Calculations on the (001) F6SnSr surface (Fm-3m) (17.5 Å thick film) with SCAN+rVV10 (remark: doubtful: it includes the strain energy of another functional's geometry) yield a γ_surf of 0.35 J m-2.
With vdW-DF3-opt1, we obtain for the (001) Ir2Ni surface (I4/mmm) (16.2 Å thick film) (remark: doubtful: it includes the strain energy of another functional's geometry) a γ_surf of 3.46 J m-2.